HSE06@PBE run on triclinic CsSrBr3 in P1, triclinic, 2 GPa finished: calculated smallest direct gap = 5.675 eV
HSE06 run on rhombohedral Pb6SnS7 in R-3m, rhombohedral finished: calculated smallest direct gap = 0.794 eV